Computed values

When C_Hf in ferroelectric orthorhombic HfO2 is calculated with r2SCAN with HSE06 band edges (remark: an unsure finite-size correction; a charge may not be stable; the host's gap may be too narrow), the transition level above valence band (-3/-4) is 4.95 eV and the transition level below conduction band (-3/-4) is 1.13 eV.

When Ir_Si in Si (ground-state structure at each charge state q) is calculated with hybrid DFT (HSE06), the transition level above valence band (+1/0) is 0.61 eV, the pressure coefficient of the transition level's height above the valence band (+1/0) is -2 meV/GPa and the pressure coefficient of the transition level's depth below the conduction band (+1/0) is -16 meV/GPa. Measurements on Si (Fd-3m) find a defect level below the conduction band of 0.62 eV (for Ir, donor, substitutional, DLTS).

When neighbouring C_B + V_N pair in unsupported monolayer h-BN is calculated with dielectric-dependent range-separated hybrid r2SCAN (remark: such values missed their lab check), the transition level above valence band (+2/+1) is 0.40 eV, the transition level relative to the vacuum level (+2/+1) is -7.45 eV, the transition level above valence band (+1/0) is 2.97 eV, the transition level relative to the vacuum level (+1/0) is -4.87 eV, the transition level above valence band (0/-1) is 6.48 eV and the transition level relative to the vacuum level (0/-1) is -1.37 eV.

We ran hybrid DFT (HSE06) on H-adatom-decorated Nb_Mo in isolated 1L 2H-MoTe2 (remark: the defect holds the carrier little better than the perfect sheet does; the same atoms are lower as another defect; such values missed their lab check) and found that its transition level above valence band (0/-1) is 1.62 eV, its transition level below conduction band (0/-1) is -0.05 eV and its transition level relative to the vacuum level (0/-1) is -3.59 eV.

We ran HSE06 + a hydrogenic model with r2SCAN's band mass on Bi_Sn in α-SnO (#129) (remark: an unsure finite-size correction; spin-orbit coupling matters here, and is left out; this method missed its lab check) and found that its transition level above valence band (+1/0) is 0.33 eV and its transition level below conduction band (+1/0) is 0.01 eV.

We ran HSEsol on the Al_Sn–Va_O center in rutile SnO2 (ground-state structure at each charge state q) (remark: its two charges lie on unlike sites or axes; one charge would lose its carrier to a band; not checked against measurements) and found that its transition level above valence band (+2/+1) is -0.01 eV, its pressure coefficient of the transition level's height above the valence band (+2/+1) is -8 meV/GPa and its pressure coefficient of the transition level's depth below the conduction band (+2/+1) is 61 meV/GPa.

We ran r2SCAN with HSE06 band edges + a polaron self-interaction correction on B_Si in alpha-Si3N4 (substitutional on Wyckoff letter c (multiplicity 6), nitrogen coordination number 4, mean neighbour distance 1.73 Å) (remark: the host's gap may be too narrow; this method missed its lab check) and found that its transition level above valence band (0/-1) is 1.27 eV and its transition level below conduction band (0/-1) is 4.86 eV.

We ran r2SCAN with HSE06 band edges on Au on Si's site in ZrSiO4 (I41/amd) (remark: spin-orbit coupling matters here, and is left out; less sure for a partly filled d or f shell; the host's gap may be too narrow) and found that its transition level above valence band (+1/0) is 1.36 eV, its transition level below conduction band (+1/0) is 5.09 eV, its transition level above valence band (0/-1) is 2.17 eV, its transition level below conduction band (0/-1) is 4.27 eV, its transition level above valence band (-1/-2) is 3.50 eV and its transition level below conduction band (-1/-2) is 2.95 eV.

We ran hybrid DFT (HSE06) on F on S's site in free-standing monolayer WSSe (Janus 2H) (remark: a charge is only barely stable; such values missed their lab check) and found that its transition level above valence band (0/-1) is 2.22 eV, its transition level below conduction band (0/-1) is 0.02 eV and its transition level relative to the vacuum level (0/-1) is -3.60 eV.

We ran r2SCAN with HSE06 band edges on W on Si's site in 4H-SiC (P63mc) (on the 2a site with 4 C neighbours at a mean 1.88 Å) (remark: spin-orbit coupling matters here, and is left out; less sure for a partly filled d or f shell; the host's gap may be too narrow) and found that its transition level above valence band (+2/+1) is 1.20 eV, its transition level below conduction band (+2/+1) is 1.94 eV, its transition level above valence band (+1/0) is 1.79 eV and its transition level below conduction band (+1/0) is 1.35 eV. When SiC (4H, P63mc) is measured, the defect level below the conduction band is 1.45 eV (for W, deep donor (+/0), approximate optical photoionization threshold, photo-induced absorption threshold).

We ran DD-RSH-CAM on Li_C in cubic diamond (C) and found that its transition level above valence band (-2/-3) is 4.50 eV and its transition level below conduction band (-2/-3) is 1.06 eV.

When F_i in InGaZnO4 (#10) (ordered cations, spin moment of 2 μB in the +1 charge state and 1 μB in the 0 charge state, with the 0 state in a metastable geometry) is calculated with hybrid DFT (HSE06) (remark: the same atoms are lower as another defect), the transition level above valence band (+1/0) is 0.47 eV and the transition level below conduction band (+1/0) is 2.55 eV.

When the C_O–Mg_Ga center in beta-Ga2O3 (ground-state structure at each charge state q) is calculated with DD-r2SCAN (remark: the pair may not be bound; its two charges lie on unlike sites or axes; not checked against measurements), the transition level above valence band (0/-1) is 4.18 eV, the pressure coefficient of the transition level's height above the valence band (0/-1) is 19 meV/GPa and the pressure coefficient of the transition level's depth below the conduction band (0/-1) is 26 meV/GPa.

We ran G0W0 from r2SCAN + r2SCAN relaxation energies on Ni on Zr's site in ZrO2 (P42/nmc) (remark: less sure for a partly filled d or f shell; the host's gap may be too narrow; not converged with the cell's size; not checked against measurements) and found that its transition level above valence band (-3/-4) is 5.39 eV.

When As_i in ordered GeSe0.75S0.25 (#2) (chemically ordered alloy) is calculated with G0W0 from r2SCAN + r2SCAN+rVV10 relaxation energies (remark: a lower state may be missing; a charge may not be stable; not converged with the cell's size; not checked against measurements), the transition level above valence band (+3/+1) is 0.21 eV.

We ran r2SCAN+rVV10 with HSE06 band edges on Mn_Mo in molybdenite (MoS2) (#194) (remark: a lower state may be missing; less sure for a partly filled d or f shell; this method missed its lab check) and found that its transition level above valence band (+1/0) is 0.23 eV and its transition level below conduction band (+1/0) is 1.24 eV.

We ran DFT (r2SCAN) on C_i in zinc blende Si0.5Ge0.5 (chemically ordered alloy, most stable configuration at every charge state) (remark: not checked against measurements) and found that its transition level above valence band (0/-1) is 0.58 eV, its pressure coefficient of the transition level's height above the valence band (0/-1) is -6 meV/GPa and its pressure coefficient of the transition level's depth below the conduction band (0/-1) is -12 meV/GPa.

When B_i in alpha-AlF3 (#167) is calculated with G0W0 from r2SCAN + r2SCAN relaxation energies (remark: a lower state may be missing; the host's gap may be too narrow; not converged with the cell's size; not checked against measurements), the transition level above valence band (0/-1) is 10.08 eV.

When B_Sb in antimonselite (Sb2Se3) (substitutional on Wyckoff letter c (multiplicity 4), selenium coordination number 6, mean neighbour distance 2.95 Å) is calculated with DD-RSH-CAM (remark: a charge may not be stable; a lower state may be missing), the transition level above valence band (0/-2) is 1.27 eV and the transition level below conduction band (0/-2) is 0.14 eV.

We ran hybrid DFT (HSE06) on Va_O in cubic Sc2O3 (#206) (ground-state structure at each charge state q) (remark: not checked against measurements) and found that its transition level above valence band (+2/+1) is 3.45 eV, its pressure coefficient of the transition level's height above the valence band (+2/+1) is -16 meV/GPa and its pressure coefficient of the transition level's depth below the conduction band (+2/+1) is 24 meV/GPa.

When a single Ru impurity in carbon-doped silicon oxide (SiCOH) with 25% CH2 bridging (averaged over cells with only the lowest-energy site of each counted) is calculated with r2SCAN+rVV10 on r2SCAN geometries (remark: not checked against measurements; the glass is a bond-switching model), the transition level above valence band (+2/+1) is 0.33 eV, the transition level above valence band (+1/0) is 2.00 eV and the transition level above valence band (0/-1) is 3.89 eV.

When As_B in Al7BN8 (#8) (chemically ordered alloy) is calculated with G0W0 from r2SCAN + r2SCAN relaxation energies (remark: the host's gap may be too narrow; not converged with the cell's size; not checked against measurements), the transition level above valence band (+2/0) is 2.94 eV and the transition level above valence band (0/-2) is 4.30 eV.

When Pd_Al in alpha-Al2O3 (M_tot = 1 μ_B at q = 0, M_tot = 2 μ_B at q = -1) is calculated with DD-r2SCAN, the transition level above valence band (0/-1) is 4.22 eV and the transition level below conduction band (0/-1) is 5.93 eV.

We ran HISS on interstitial Cu in alpha-quartz SiO2 (P3221) (net spin 0 μB at charge +1 and 1 μB at charge 0) (remark: one charge is never the lowest (negative U); this method missed its lab check) and found that its transition level above valence band (+1/0) is 7.47 eV and its transition level below conduction band (+1/0) is 1.51 eV.